{"compound": "InP: the InP(110) surface with 2 O and 4 H added, and 1 P removed, structure 96f655", "method": "PBEsol", "net change in energy since the start [eV]": -0.30}